Simulation summary

| formula | symmetry | case | functional | remark | result |
|---|---|---|---|---|---|
| ordered Sr0.5Ca0.5O | No. 62 | - | MACE-MPA-0 (machine-learned potential) | - | bulk elastic modulus 84 GPa |
| BiSb3S6 | - | two-dimensional crystal | HSE06@PBE | - | theoretical smallest valence-to-conduction band gap at the same k-point 1.536 eV |
| Sb6STe8 | - | two-dimensional crystal | HSE03 | - | ionization energy 5.07 eV |
| NaBiTi2O6 (sodium bismuth titanium oxide) | No. 123 | - | WC | - | atomic volume 11.6 Å³ per atom |
| FeNi3B2 (iron nickel boride) | No. 42 | +2% uniaxial deformation along [010] | LDA | not the ground state | DOS within ~0.2 eV of EF 0.822 states/eV per atom; spin polarization near the Fermi level -24.14 %; max. atomic spin moment ms 1.505 μ_B |
| NbZrPbSnO6 | No. 44 | - | r2SCAN | - | lattice parameter a 5.791 Å; b lattice parameter 5.817 Å; unit-cell parameter c 8.396 Å; ρ_calc 7.117 g cm⁻³; avg. NN distance rNN 2.078 Å; shortest Sn nearest-neighbour distance 2.380 Å |
| V2O5 | - | sheet, +1.5% uniaxial strain along a shortest lattice vector | HSE06 | - | theoretical band-gap energy 3.60 eV |
| half-Heusler TiPtGe | F-43m | +1.6% biaxial strain in the (001) plane | GW (G₀W₀@PBEsol) | - | theoretical band-gap energy 1.14 eV |